Q: What does PBEsol ΔSCF on r2SCAN geometries give for a F–F defect pair (F_i–F_i) in c-Si (charge 0, atom: Si with 4 Si at 2.28 to 2.37 Å and 1 F at 2.55 Å, 2.5 Å from the defect) (remark: such values missed their lab check; one k-point can split like atoms by about 0.3 eV; the frozen core may make Si's shifts 10 to 20% too large)?
A: The Si 2p BE shift vs. pristine crystal is -0.29 eV.

Q: What does B3LYP-D4/C-PCM with no outer waters give for [Zr(C2H3O2)(OH)(H2O)6]2+ in water (dodecahedral, singlet, ligand bound by 1 carboxyl O; ligand, in any protonation state: acetate)?
A: The Zr–O(carboxyl) bond length is 2.105 angstrom, the bond length R(Zr–OH) is 1.984 angstrom, the shortest zirconium–water bond length is 2.268 angstrom and the maximum Zr–O distance to coordinated water is 2.345 angstrom.

Q: What does harmonic transition-state theory on optB88-vdW//rev-vdW-DF2 give for the dissociation step *CHCHCHCHCCHC → *CHCHCCHC + *C2H2 on the (111) facet of Rh (remark: the same calculation in rev-vdW-DF2 missed its lab check on barriers)?
A: The log10(kf/s⁻¹) at 200 °C is 0.6, the log10(kf/s⁻¹) at 300 °C is 2.8, the log10(kf/s⁻¹) at 400 °C is 4.3 and the log10 of the reverse rate coefficient in s⁻¹ per surface site at 300 °C, for unit coverages of the reacting species is 4.4.

Task: estimate the r2SCAN+rVV10 result for a polar o-phase (Pca21) HfO2 (100) film with 6 layers of metal ions and vacuum on both sides (polar axis: c, supercell: 2x1, adsorbates: none) (remark: not checked against measurements; the k-mesh can miss a band edge).
Answer: mean electron affinity χ of the two faces, referenced to the bulk conduction band minimum 3.04 eV

Q: What does r2SCAN+rVV10 give for a top In atom (originally bonded to 6 F) carrying 1 OCH3 (the surface has 1 F fewer) on (01-12) InF3 surface (simulation cell with a 1.17 nm² cross-section parallel to the surface)?
A: The Bader charge on In is 2.19 e, the total Bader charge of the ligands is -0.60 e, the outward displacement of the In atom is 0.01 angstrom, the shortest In-surface bond distance, d_min is 2.08 angstrom and the CN of In to the surface (remaining bonds, excluding ligands) is 5.

Q: What does r2SCAN+rVV10 give for an isolated slab with 6 metal-atom layers built from bulk non-polar Pbcn ZrO2 in the (100) orientation (Miller indices referred to a 5.0 × 5.6 × 5.2 Å cell, 1 H2O adsorbed per 29 Å² surface cell on each side) (remark: not checked against measurements; the Pbcn crystal isn't quite a minimum)?
A: The average bond length of surface OH bonded to 1 metal atom is 2.04 angstrom, the average Bader charge of surface OH bonded to 1 cation is -0.68 e, the average M–OH bond length for surface OH coordinated to 2 cations is 2.15 angstrom and the average Bader charge of surface OH bonded to 2 cations is -0.67 e.

Q: What does LDA give for tetragonal (P42/nmc) Hf0.5Zr0.5O2 with Sr on 3.12% of the cation sites and compensating vacancies on 1.56% of the O sites (clamped to the polar phase's (111) plane at -1% biaxial strain, in its own lowest orientation, one quasi-random Zr16Hf15SrO63 cell) (remark: not checked against measurements; the tetragonal cell is distorted, and is tetragonal only on average)?
A: The short lattice constant of the pseudocubic cell is 5.054 angstrom, the pseudocubic lattice parameter bpc, with apc ≤ bpc ≤ cpc is 5.065 angstrom and the length of the longest pseudocubic cell edge is 5.094 angstrom.

Q: What does a collision-limit estimate on ωB97M(2)//PBE0-D3(BJ) give for the gas-phase reaction Zr(NMe2)4 → Zr(NMe2)3 + NMe2 (remark: not checked against measurements)?
A: The common logarithm of an upper bound on the high-pressure-limit rate constant in s⁻¹ at 200 °C is -21.4, the common logarithm of an upper bound on the high-pressure-limit rate constant in s⁻¹ at 300 °C is -14.3 and the common logarithm of an upper bound on the high-pressure-limit rate constant in s⁻¹ at 400 °C is -9.3.

Task: estimate the r2SCAN-D4//PBE0-D3(BJ) result for the gas-phase reaction Mg(iPr-amd)2 + H2O → Mg(OH)(iPr-amd) + HiPr-amd (iPr-amd: N,N'-diisopropylacetamidinato) (remark: not checked against measurements).
Answer: ΔH_rxn at 298 K 58.2 kJ/mol

Q: What does ωB97M-V/SMD//B3LYP-D4 give for the first transition state in the aqueous cleavage of the Si-N bond of Si(OH)3-NHSiF3 (a cluster model of silicon nitride) by F⁻ (3 further explicit waters, etchant at 1 mol/L, associative path; at this point: Si-F forms)?
A: The Wiberg bond index of the Si–N bond to the leaving group is 0.66, the partial charge on the central Si from IAO population analysis is 1.88 e, the IAO partial charge of the leaving nitrogen atom is -1.24 e and the WBI(Si–F, forming) is 0.17.

Q: What does PBEsol give for an anatase TiO2 supercell of 8 formula units with 4 Sc and 4 Sb substituting for Ti (lowest in energy of the arrangements tried, relaxed to σij = 0, I-4m2 space group, ideal anatase frame with a ≤ b, one domain, fixed-strain response at 0 K) (remark: the same calculation in r2SCAN+rVV10 missed its lab check)?
A: The large-signal permittivity along b over ±1 MV/cm is 11.2, the b-axis polarisation at 1 MV/cm relative to zero field is 0.90 μC/cm² and the energy storage density at 1 MV/cm along b is 0.45 J/cm³.

Q: What does r2SCAN + Boltzmann transport with electron-phonon scattering give for D023-Ga3Zr (remark: this method missed its lab check)?
A: The electron-phonon resistivity at 295 K along [100] is 10.1 μΩ·cm, the phonon-limited electrical resistivity along c at 295 K is 24.2 μΩ·cm, the phonon-limited resistivity 3/Tr(σ) at 295 K is 12.5 μΩ·cm and the electron mean free path λ at 295 K, from the ρλ product and the phonon-limited resistivity is 14.4 nm.

Task: estimate the PBE0-D3(BJ) on r2SCAN+rVV10 geometries result for one triplet O2 molecule in hydrogenated amorphous SiCN with 39 atomic percent hydrogen (simulated as Si36N22C28H54) (lowest-energy site in one cell, centered 2.19 Å from the nearest atom of the pristine glass, shortest contact O–H 2.48 Å) (remark: not checked against measurements; the glass is a bond-switching model; the search can miss sites where the gas takes an electron or reacts).
Answer: incorporation energy relative to the isolated gas species (negative if bound) -0.12 eV

Q: What does PBE0-D3(BJ)//ωB97X-D3(BJ) give for the gas-phase dissociative electron attachment e⁻ + GaCl2(SMe) → GaCl2 + SMe⁻ (remark: not checked against measurements)?
A: The 0 K thermochemical limit for the reaction is 1.50 eV.

Task: estimate the rev-vdW-DF2//r2SCAN+rVV10 result for bis(cyclopentadienyl)ruthenium adsorbed on a full inhibitor layer of bis(dimethylamino)dimethylsilane (bound by SiMe2(NMe2)2 → SiC6H17N2* + ½ H2; 1.9 per nm²), less one molecule per cell, on bare Ru(0001) (1.57 nm² cell) (remark: not checked against measurements; it binds more strongly between the inhibitors).
Answer: molecular adsorption energy, E(surface + molecule) − E(surface) − E(molecule) -0.91 eV

Q: What does r2SCAN-D4//ωB97X-D3(BJ) give for gaseous n-C4F9 (name: nonafluorobutyl radical)?
A: The IE_ad is 8.95 eV.

Q: What does r2SCAN+rVV10 give for antipolar Pbca Hf0.5Zr0.5O2 co-doped with 3.12% La and 3.12% Sc on the cation sublattice and charge-compensated by 1.56% vacancies on the O sublattice (zero pressure, one Hf15Zr15LaScO63 SQS) (remark: not checked against measurements)?
A: The energy relative to the polar orthorhombic Pca2_1 phase is -15.3 meV per formula unit.

Q: What does r2SCAN+rVV10 give for (1,5-cyclooctadiene)dimethylplatinum adsorbed on α-cristobalite SiO2(101) with 4.9 single silanols per nm² (adsorbed without dissociation, 0.61/nm²)?
A: The slab deformation energy is 0.20 eV, the energy cost of distorting the adsorbate from its free geometry to its adsorbed geometry is 0.03 eV, the adsorbate-surface interaction energy relative to the deformed fragments is -1.18 eV and the non-local van der Waals contribution to the adsorption energy is -0.45 eV.

Task: estimate the rev-vdW-DF2 result for an ordered monolayer of the alkyne C14H26 (R-C≡CH → RCC* + ½ H2, R = dodecyl) on Cu(100) (clean surface) (grafting density 3.94 molecules/nm², 1 per simulation cell) (remark: this kind of calculation missed its lab check; such tilts were far too large).
Answer: chain tilt with respect to the substrate normal 48 deg

Task: estimate the rev-vdW-DF2 result for the Al(CH3CH(CH2)CH3)2(acac) adsorbate on the (Al,Ni)-terminated NiAl(110) slab (acac: acetylacetonate) (remark: this method missed its lab check).
Answer: energy of adsorption (negative = exothermic) -1.21 eV and formation energy w.r.t. Al(s) + CH4(g) + H2O(g) + H2(g) 7.33 eV

Task: estimate the rev-vdW-DF2 result for the decomposition of Pt(CH2CHCH2)* to Pt* + CH2CHCH2* over silicon-terminated PtSi(011) (indexed with b < a < c) (remark: this method missed its lab check).
Answer: activation barrier relative to the adsorbed reactant 0.50 eV

Q: What does RPBE + defect scattering theory give for Cl in an interstitial position (Cl_i) in CaSi2 [#166] (remark: not checked against measurements; a host atom left its site as it relaxed)?
A: The orientationally averaged specific residual resistivity (dilute limit) is 102 μΩ cm per at.%.

Q: What does r²SCAN give for an In atom (bonded to 5 O; to 6 O without the defect; 3.83 Å from the defect) at interstitial H (charge -1; as H on metal; nearest metals In at 1.7 Å, Zn at 2.3 Å, Ga at 3.0 Å, In at 3.4 Å and In at 3.4 Å) in a-In–Ga–Zn–O with cation ratio In:Ga:Zn = 2:1:1 (remark: such values missed their lab check, which had only other elements; a learned potential made the glass; usually not the lowest form at this charge)?
A: The ¹¹⁵In C_Q is 139 MHz and the electric field gradient asymmetry parameter is 0.83.

Task: estimate the PBE0-D3(BJ) result for gaseous RuOF3.
Answer: ruthenium-fluorine bond length (central atom to ligand atom) 1.845 angstrom, ruthenium-oxygen bond length (central atom to ligand atom) 1.616 angstrom, IAO atomic charge at the Ru centre 1.84 e and net Bader charge on the Ru center 2.20 e

Task: estimate the detailed balance with unit sticking on optB88-vdW//rev-vdW-DF2 result for C2H4 adsorbed on Al/Sc-terminated Al3Sc(111) (remark: the same calculation in rev-vdW-DF2 missed its lab check on binding energies).
Answer: lg(k_des/s⁻¹) at T = 200 °C 6.8, lg(k_des/s⁻¹) at T = 300 °C 8.5 and lg(k_des/s⁻¹) at T = 400 °C 9.7

Task: estimate the PBEsol result for polar Pca2₁ HfO2 containing Sr on 3.12% of cation sites together with compensating O-site vacancies on 1.56% of O sites ((111) film with εxx = εyy = +1% in the film plane, one quasirandom Hf31SrO63 supercell, monodomain, index 1 for the long axis, index 3 for the polarization direction relative to fluorite) (remark: not checked against measurements).
Answer: C44 84 GPa, C55 76 GPa and C66 112 GPa

Q: What does ωB97X-D3(BJ) give for gaseous SeO2Br2⁻ (doublet, anion of: dibromodioxoselenium)?
A: The zero-point vibrational energy is 0.203 eV, the lowest harmonic vibrational frequency is 50 cm-1 and the highest harmonic frequency is 1005 cm-1.

Task: estimate the r²SCAN result for an O atom (bonded to 2 Ga and 1 Zn; 2.85 Å from the defect) at an O vacancy holding one H (charge +1; as H on metal; the missing O was bonded to 3 Ga; nearest metals Ga at 1.7 Å, Ga at 1.8 Å, Ga at 2.2 Å, Ga at 3.5 Å and Ga at 3.5 Å) in amorphous GaZnO_x (Ga/Zn = 5/1) (remark: not checked against measurements; a learned potential made the glass; without the cell's charged background, about 0.2 eV higher per unit of positive charge; with the core hole its sign may differ).
Answer: O 1s binding energy shift in the initial-state approximation, relative to the O mean in the pristine film 0.55 eV and initial-state ΔBE(O 1s) vs. the same atom without the defect 0.20 eV

Q: What does RPBE give for a Si dangling bond backed by two C and one N near the nitrided SiO2/4H-SiC(11-20) interface (0.6 Å into the 4H-SiC from interface 1, total charge 0, reaction: Si• + NH3 → Si-NH2 + H) (remark: one path at one site in one model; the bonds that change differ from those named; not checked against measurements)?
A: The initial-state energy relative to the isolated neutral dangling bond and gas-phase NH3 is 0.06 eV, the ETS − E(DB⁰) − E(NH3, gas) is 1.40 eV and the formation energy of the final state from the neutral dangling bond and gas-phase NH3 is 1.39 eV.

Q: What does ωB97X-D3(BJ) give for gaseous HfMeF3⁻ (doublet, anion of: trifluoro(methyl)hafnium)?
A: The largest ∠F–Hf–F is 163 deg.

Q: What does r2SCAN+rVV10 give for the removal of one surface atom as AlCl(g) on Cl-covered Al(100) at a coverage of 3.1 Cl atoms/nm², starting from the clean surface (simulation cell with a 1.27 nm² cross-section parallel to the surface) (remark: not checked against measurements; a rebuilt layer, which a real surface needn't reach; an upper bound)?
A: The removal energy at the easiest site found, with any ligands taken from the surface is 2.30 eV.

Q: What does r²SCAN give for the Rh vacancy on CsCl-structured RhAl(210) with Al termination (lowest-energy termination, no surface reconstruction) (remark: not checked against measurements)?
A: The effective attempt frequency ν* (Vineyard) for migration along [001] is 110 THz and the magnitude of the imaginary mode frequency at the saddle point for the hop along [001] is 2.4 THz.